{"formula": "Ca4 S1 Se1 Te2", "sg": "P2/m", "xc": "r2SCAN+rVV10 shifted to the HSE06 gap", "calculated onset energy in excess of the band gap Eg [eV]": 0.93, "direct absorption onset at α = 10 μm⁻¹ [eV]": 3.52, "α_dir(589 nm) [per μm]": 0.00, "ideal solar cell efficiency for a 0.5 μm thick absorber with direct absorption only [%]": 2.3}
{"formula": "Al1 In1 Mg1 Y1", "sg": "Pmmm", "xc": "r²SCAN", "unscreened plasma frequency [eV]": 5.03, "rms electron group velocity at EF [×10⁵ m/s]": 8.62, "electrical resistivity times electron MFP [×10⁻¹⁶ Ω m²]": 17.5, "smallest principal plasma frequency [eV]": 4.89, "maximum plasma energy ħω_p [eV]": 5.11, "product of bulk resistivity and mean free path (ρ0λ) along the optimal axis [×10⁻¹⁶ Ω m²]": 16.9}